{"compound": "non-crystalline InGaZnO₄ formed by cooling at 270 kelvin per picosecond", "system": "O atom (bonded to 1 In and 3 Zn; to 1 In and 2 Zn without the defect; 2.49 Å from the defect) at interstitial H (charge +1; as a hydroxyl; nearest metals Ga at 2.5 Å, In at 2.7 Å, Zn at 3.0 Å, In at 3.2 Å and Ga at 3.6 Å)", "method": "LAK on r2SCAN geometries", "remark": "such values missed their lab check; a learned potential made the glass", "C_Q (e²qQ/h) of ¹⁷O [MHz]": 3.19}